compound  symmetry  case  method  remark  result
SnP3  R-3m  r2SCAN structure  r²SCAN + spin-orbit coupling  -  ballistic-limit conductance per cross-sectional area, current crossing the (0001) plane 0.337 ×10¹⁵ S/m²; ballistic-limit conductance per cross-sectional area, current crossing the (10-10) plane 0.238 ×10¹⁵ S/m²; ballistic-limit conductance per cross-sectional area, current crossing the (11-20) plane 0.244 ×10¹⁵ S/m²; ballistic-limit conductance per cross-sectional area, current crossing the (10-11) plane 0.261 ×10¹⁵ S/m²
the gas-phase oxidative addition IrCl(CO)3 + H2O → IrH(OH)Cl(CO)3  -  -  ωB97M-V//ωB97X-D3(BJ)  this method missed its lab check on activation energies  ΔH‡ (298 K, singlet path, vs. separated reactants) 182.8 kJ/mol
methylated a-SiO₂ representing SiOCH, with surface densities of 2.8 nm⁻² for Si-CH₃ and 1.4 nm⁻² for OH  -  reaction O-H* + Ru(cymene)(chd) → O-Ru(cymene)(chd·H)* (Ru(cymene)(chd) = (1,3-cyclohexadiene)(p-cymene)ruthenium) at a full inhibitor layer of acetic acid (bound by AcOH + OH* → C2H3O2* + H2O; 0.7 per nm²), 1.45 nm² slab cell, gas phase at 10 Pa  transition-state theory on optB88-vdW//r²SCAN+rVV10  not checked against measurements; from a constrained structure, not a true saddle; one patch of a glass that a learned potential made; the product can fall back, so it assumes a further step that takes 1 s; the slab may have a lower form; with estimated vibrations  log10(net TOF / s⁻¹) at 150 °C, without competing reactions -13.4; log10(net TOF / s⁻¹) at 250 °C, without competing reactions -11.9; log10(net TOF / s⁻¹) at 350 °C, without competing reactions -12.4
MoSi₂  I4/mmm, No. 139  Pd substituting for Si (Pd(Si))  PBEsol + defect scattering theory  not checked against measurements; only the initial slope, as a whole at.% may add far less; may not be converged with the cell's size  average residual resistivity per at.% over crystal directions, dilute limit 162 μΩ cm per at.%
TiN(111) slab capped by a complete O plane in place of the next N plane, with one O–H bond per three capping O atoms  -  surface O atom (bonded to 3 Ti, and to Mo of the adsorbate; level with the adsorbate-free surface's top heavy atom) beside the adsorbed product of the step O-H* + MoO2Cl2 → O-MoO2Cl* + HCl, adsorbed at an areal density of 1.08/nm²  r²SCAN on r²SCAN+rVV10 geometries  an idealized termination; the product may have lower forms  ground-state Bader charge of O -1.27 e; Bader atomic charge q(O) in the core-hole final state, hole charge counted -0.82 e
gas-phase dissociative electron attachment e⁻ + Ta(NtBu)(OH)2 → Ta(OH)2⁻ + NtBu  -  -  r²SCAN-D4//ωB97X-D3(BJ)  not checked against measurements  thermodynamic threshold (T = 0 K) 5.45 eV
H_i in a-Ga-Zn-O (Ga:Zn = 2:1)  -  average over samples  HSE06 (relaxed in HSE06)  a learned potential made the glass; the activation energy is too high, to judge by measurements  long-range migration enthalpy Em from the ground-state site, q = +1 1.33 eV
gas-phase dissociative electron attachment e⁻ + MoO2(Me-amd) → MoO2 + Me-amd⁻  -  Me-amd: N,N'-dimethylacetamidinato  PBE0-D3(BJ)//ωB97X-D3(BJ)  not checked against measurements  thermodynamic threshold (T = 0 K) 3.45 eV
CaCu5-type LaCu₅  P6/mmm, No. 191  -  DFT-PBEsol  not checked against measurements; the phonons aren't converged  electron-phonon coupling constant λ 0.454; λtr along the a axis 0.440; transport electron-phonon coupling constant λtr along c 0.529; Allen-Dynes logarithmic average phonon frequency 10.7 meV
amorphous WO₃ surface bearing 4.1 OH groups per square nanometer, a model of the native oxide on W metal  -  reaction O-H* + Hf(NMe2)4 → O-Hf(NMe2)3* + HNMe2 (Hf(NMe2)4 = tetrakis(dimethylamido)hafnium) at a full inhibitor layer of bis(dimethylamino)dimethylsilane (bound by SiMe2(NMe2)2 + 2 H* → SiC4H13N* + C2H7N; 2.0 per nm²), less one molecule per cell,, simulation cell cross-section 1.46 nm²  r²SCAN+rVV10  not checked against measurements; one patch of a glass that a learned potential made  reaction energy to the adsorbed products, relative to the separated reactants -1.45 eV; E(separated products) − E(separated reactants) -1.76 eV
chlorinated (0001) surface of α-Al₂O₃ bearing 5.1 terminal chlorine atoms and 5.1 bridging OH groups per square nanometer  -  etch step *AlCl + *O + HF(g) + H2O(g) → *AlCl-F + *O-H + H2O(g) (HF splitting its H-F bond over AlCl and O, with H2O as the proton's relay), supercell cross-section 1.37 nm²  r²SCAN+rVV10  the saddle covers only a later part of the step; charges from the smooth valence density  AIM atomic charge of the reacting Al at the TS geometry 2.49 e; AIM atomic charge of the reacting F at the TS geometry -0.84 e
4H-SiC  P6₃mc, No. 186  H-vacancy pair (Hᵢ–V(C)), 4H polytype, charge 0, spin 1/2, on the quasi-cubic site of C, about Cs symmetry, nucleus: C with 4 Si at 1.88 to 1.91 Å, 4.82 Å from the atom with the most spin  DD-PBE0 on HSE06 geometries  -  A_iso(¹³C) 25.5 MHz; dipolar ¹³C hyperfine coupling constant T (A∥ = a_iso + 2T) 3.51 MHz; ∫(ρ↑ − ρ↓) dV over the atom's Voronoi cell 0.041 electrons
dissociation of adsorbed RhCl(CO) into adsorbed Rh(CO) and Cl on Rh(111)  -  -  RPBE//rev-vdW-DF2  -  transition-state energy relative to the adsorbed reactant 0.47 eV
a-In–Ga–Zn–O with cation ratio In:Ga:Zn = 1:2:1  -  In atom (bonded to 5 O at 2.05 to 2.48 Å), defect-free, melt-quenched sample 1  DFT-r2SCAN  such values missed their lab check, which had only other elements; a learned potential made the glass  C_Q(¹¹⁵In) 207 MHz; electric field gradient asymmetry parameter 0.55
Sn substitutional at the Bi site of freestanding single-layer BiOCl  -  -  rev-vdW-DF2  one charge is never the lowest in HSE06 (negative U); such values missed their lab check  (+/0) level relative to the valence band maximum 1.61 eV; (+/0) level's depth below the conduction band minimum 1.14 eV; (+1/0) charge transition level relative to the vacuum level -6.05 eV; (0/-) level relative to the valence band maximum 1.22 eV; (0/-) level's depth below the conduction band minimum 1.53 eV; (0/-1) charge transition level relative to the vacuum level -6.44 eV
a free-standing (100) film of 6 cation layers cut from polar orthorhombic (Pca21) HfO2  -  polar axis c, 1×2 cell, bare  r²SCAN on r²SCAN+rVV10 geometries  not checked against measurements  surface energy σ (mean of both faces) 1.70 J/m2; relative energy ΔE referenced to monoclinic P21/c bulk 509.0 meV per cation; energy of the uncleaved crystal above the bulk monoclinic phase (space group P21/c) 61.7 meV per cation; absolute vacuum-level difference between the two surfaces 0.00 eV
aqueous cleavage of the Hf-O bond of Hf(OH)3-OAl(OH)2(H2O) (a cluster model of doped or mixed HfO2) by acid hydrolysis with H3O⁺  -  3 extra explicit H2O, [etchant] = 1 M, hydrolysis pathway  B3LYP-D4/C-PCM  this method missed its lab check; the metal has fewer neighbors than in many solids, so may react far more easily than its film; the metal may hold too few waters; ωB97M-V's barriers on metals are below measured ones; forms with a further bridge, which can be much lower, were left out  free energy difference at 25 °C between the two points that fix the ωB97M-V barrier (upper minus lower) 57.4 kJ/mol
near-interface C dangling bond backed by three Si, SiO₂ on the polar faces of 4H-SiC, model 4  -  0.8 Å into the 4H-SiC from interface 2, the C face, (000-1), of 4H-SiC against SiO2, total charge 0, reaction: C• + H2 → C-H + H  RPBE  one path at one site in one model; the reactants have a lower arrangement; the products have a lower arrangement; the same calculation in HSE06 missed its lab check  total-energy change from initial to final state -0.35 eV
the reaction MoF6* + H* → MoF5* + HF* on Si-terminated Mo5Si3(110)  -  -  rev-vdW-DF2  this method puts whole depositions too far uphill  ΔEr (each adsorbed species calculated separately) 0.08 eV
TaN  P-6m2  Co on Ta's site, rich limits set by the pure elements or spontaneous vacancies, ignoring other compounds  optB86b-vdW on r²SCAN geometries  not checked against measurements  heat of solution of bulk cobalt at the Ta-rich limit 3.44 eV; heat of solution of bulk cobalt at the N-rich limit 0.77 eV
gaseous Zr(O)H  -  name: hydridooxozirconium  binary-encounter-Bethe (BEB) theory on Hartree-Fock orbitals with an ωB97M-V threshold  not checked against measurements; Hartree-Fock's electronic state may differ from DFT's  Maxwell-averaged electron ionisation rate coefficient ⟨σv⟩ at Te = 2 eV 7.5e-16 m³/s; Maxwell-averaged electron ionisation rate coefficient ⟨σv⟩ at Te = 3 eV 3.7e-15 m³/s; Maxwell-averaged electron ionisation rate coefficient ⟨σv⟩ at Te = 5 eV 1.7e-14 m³/s; Maxwell-averaged electron ionisation rate coefficient ⟨σv⟩ at Te = 10 eV 6.4e-14 m³/s
gas-phase oxidative addition of Si₂H₆ to Mo(CO)₅ to form Mo(SiH₃)₂(CO)₅  -  -  transition-state theory with Eckart tunneling on PBE0-D3(BJ)//ωB97X-D3(BJ) (ωB97X-V for some structures)  the same calculation in ωB97M-V missed its lab check on rates; overstated, as the saddle lies below the reactants; may be far slower at low pressure  log10(k∞/cm³ molecule⁻¹ s⁻¹) at 100 °C -11.9; log10(k∞/cm³ molecule⁻¹ s⁻¹) at 200 °C -12.4; log10(k∞/cm³ molecule⁻¹ s⁻¹) at 300 °C -12.6; log10(k∞/cm³ molecule⁻¹ s⁻¹) at 400 °C -12.8
amorphous gallium zinc oxide with an atomic Ga:Zn ratio of 1:5  -  O atom (bonded to 1 Ga and 3 Zn; 2.89 Å from the defect) at an O vacancy (charge +2; the missing O was bonded to 1 Ga and 2 Zn; nearest metals Zn at 2.0 Å, Ga at 2.0 Å, Zn at 2.5 Å, Zn at 3.2 Å and Ga at 3.2 Å)  LAK on r²SCAN geometries  such values missed their lab check; a learned potential made the glass  C_Q (e²qQ/h) of ¹⁷O -2.87 MHz
LaTiGe₃  P6₃/mmc, No. 194  geometry optimized at the r²SCAN level  r²SCAN + spin-orbit coupling  -  ballistic-limit conductance per cross-sectional area, current crossing the (0001) plane 0.238 ×10¹⁵ S/m²; ballistic-limit conductance per cross-sectional area, current crossing the (10-10) plane 0.220 ×10¹⁵ S/m²; ballistic-limit conductance per cross-sectional area, current crossing the (11-20) plane 0.223 ×10¹⁵ S/m²; ballistic-limit conductance per cross-sectional area, current crossing the (10-11) plane 0.220 ×10¹⁵ S/m²
a-In–Ga–Zn–O with cation ratio In:Ga:Zn = 2:1:1  -  O atom (bonded to 1 In, 1 Ga and 1 Zn; 3.08 Å from the defect) at interstitial H (charge -1; as H on metal; nearest metals Zn at 1.5 Å, Ga at 2.1 Å, In at 2.6 Å, In at 3.2 Å and Ga at 3.5 Å)  DFT-r2SCAN  such values missed their lab check; a learned potential made the glass; usually not the lowest form at this charge; the sign means little, as η is near 1  C_Q (e²qQ/h) of ¹⁷O -2.31 MHz; electric field gradient asymmetry parameter 0.96
the gas-phase dissociative electron attachment e⁻ + GeH2Ph → GeHPh⁻ + H  -  -  PBE0-D3(BJ)//ωB97X-D3(BJ)  not checked against measurements  thermodynamic threshold (T = 0 K) 1.11 eV
H2S adsorbed on Si(100)-(2×1), with one Cl on each dimer atom  -  coverage 0.85 per nm², intact  CCSD(T)-corrected RPA+rSE//r²SCAN+rVV10  not checked against measurements  adsorption energy (negative if bound) -0.17 eV
bare Cu(111) versus amorphous SiO2 with 4.1 OH per nm²  -  initial uptake of (cyclopentadienyl)tris(dimethylamido)hafnium after the inhibitor HCOOH (100 Pa; a layer with a one-molecule gap in each cell wherever it stays), precursor at 10 Pa  transition-state theory on rev-vdW-DF2//r²SCAN+rVV10 (no better than guessing on published processes)  this method missed its lab check on sticking probabilities; first steps on ideal surfaces, not a film's selectivity; one patch of a glass that a learned potential made; the slab has a lower form; this approach missed its lab check on selectivity; uptake on SiO2 is rough  log10 of the ratio of the uptake rate on Cu(111) to that on SiO₂ at 350 °C -2.8
gas-phase reaction AuCl(SMe2) → AuCl + Me2S  -  -  PBE0-D3(BJ)  -  d(Au-S) to the leaving ligand in the reactant 2.254 angstrom; overall Wiberg-Mayer bond order between the leaving ligand and the rest of the complex 0.49; relaxed force constant (1/compliance constant) of the scissile bond 188 N/m; q_Bader(LG), reactant (LG = leaving group) 0.30 e; electronic bond dissociation energy without fragment relaxation 222 kJ/mol
crystalline Y(C₅H₅)₃  -  molecules joined by long bonds, space group P21/c, 8 formula units per primitive cell, hypothetical packing copied from the Ho analogue  PBE0-D4//rev-vdW-DF2  the same calculation in rev-vdW-DF2 missed its lab check on differences between like compounds  static energy of sublimation ΔE_sub, phonons and molecular vibrations excluded 110.3 kJ/mol; heat of sublimation at 298 K (approximated as static energy − 2RT) 105.3 kJ/mol; D4 London dispersion contribution to the sublimation energy (no vibrations) 111.7 kJ/mol
the reactant complex of the gas-phase ligand exchange Ni(CH2CHCH2)Cp + AlH3 → NiHCp + AlH2(CH2CHCH2)  -  singlet  r²SCAN-D4//ωB97X-D3(BJ)  not checked against measurements  enthalpy relative to the separated reactants at 298 K -87.5 kJ/mol
beta-Ga₂O₃  -  Ga vacancy (V(Ga)), 4-coordinate Ga site, mean Ga–O bond length 1.84 Å, spin-only moments 1 μB (charge 0) and 2 μB (charge -1), charge 0 in a higher-lying local minimum  DFT-HSE06  one charge is never the lowest (negative U); may be a broken-symmetry spin state; such values missed their lab check  emission FWHM at 0 K for electron capture in charge state 0 0.61 eV